Formula, Symmetry, System, Functional, Remark, Result, observed
Hf3SnSe2S6, C2/m, -, r2SCAN+D3(BJ), -, formation energy -1.45 eV per atom, -
As3SbSe3Te3, P1, "substitutional Hf impurity at the As site (HfAs) (next to 3 Se and 3 Te), substituted fraction x = 1/9", DFT-r2SCAN, -, calculated occupied-unoccupied gap 0.000 eV, -
rocksalt MgS(001), Fm-3m, thickness t = 10.4 Å, PET-OMAD-S (machine-learned potential), -, surface energy per unit area 0.44 J m-2, -
In5AlN6, P3m1, "neutral Al-on-In antisite defect (AlIn) (site 5 of 5), pure-element reservoirs, 36-atom supercell", DFT-PBE, doubtful: it includes the strain energy of another functional's geometry, ΔEf -3.03 eV, -
WNbS2Se2, P3m1, -, r2SCAN+D3(BJ)+SOC, -, electronic density of states near the Fermi level (within about 0.4 eV) 0.372 states/eV per atom, -
GeSiO4, P21/c, "(010) surface, 8.7 Å film", DFT-PBEsol, -, ionization energy 8.39 eV, -
ordered Mo0.5W0.5S2, P-6m2, "substitutional Cl impurity at the S site (ClS) (next to 3 Mo), doped at 1 in 16, biaxially strained by -1% in the (0001) plane", rev-vdW-DF2, -, lattice constant a 3.119 Å; lattice constant c 12.47 Å; avg. dopant–NN distance (3 neighbors) 2.515 Å; atomic volume change ΔΩ/Ω0 0.183 %, -
ordered In0.5Ga0.5Se, P63mc, "2D form, 1L nanosheet", PBE+D3(BJ), -, average electron effective mass 0.16 m_e, -
W(111), -, thickness t = 3.6 Å, PET-OMAD-S (machine-learned potential), -, surface energy per unit area 3.70 J m-2, W (Im-3m): mean surface energy = 2.9 J/m²
ordered PtS0.5SeTe0.5, P3m1, "substitutional Cl impurity at the Te site (ClTe), 25% Cl substitution", r2SCAN+D3(BJ), -, electronic density of states near the Fermi level (within about 0.4 eV) 0.257 states/eV per atom, -
Si3C5, P-43m, -, DFT-PBE, -, ρ 3.221 g/cm³; average nearest-neighbour interatomic distance 1.746 Å; lattice constant a 4.206 Å; mean bond length at the C site for 4-fold coordination 1.794 Å; mean bond length at the Si site for 4-fold coordination 1.879 Å, -
CaTaFe4, F-43m, "Sc substituting for Ta, 1 in 4", PET-OMat-S (machine-learned potential), -, energy of substitution -0.53 eV, -